DFT results

We ran GGA-PBEsol on ZrMoN in P4/nmm and found that its wavenumber of the lowest-lying optical phonon at the Brillouin zone centre (negative if imaginary) is 135.7 cm^-1.

When NaInS2 in P3m1 is calculated with PET-OMat-S (machine-learned potential), the wavenumber of the lowest-lying optical phonon at the Brillouin zone centre (negative if imaginary) is 83.76 cm^-1.